Computed values

## Ba1 Bi1 K1 Sb2 (space group Imm2, #44)
r2SCAN+rVV10 results
ΔHf: -0.72 eV per atom